Simulation summary

Formula; Symmetry; Functional; Resistivity ρ at 300 K [micro-ohm cm]
MgRh3In2; P-3m1; PBEsol; 4.5
HfPd2Si; P63/mmc; PBEsol; 37.4